Calculated properties

* Na2TlSbI6 [R3], Ag substituting for Na (site 1 of 2), 1 in 8: HISS theoretical widest gap near the Fermi level 2.662 eV, theoretical gap between filled and empty levels 2.662 eV
* B1 GaN: HSE06 theoretical widest gap near the Fermi level 1.940 eV, theoretical gap between filled and empty levels 1.940 eV [measured: GaN (wurtzite, P63mc): band gap = 3.4 eV (at Γ)]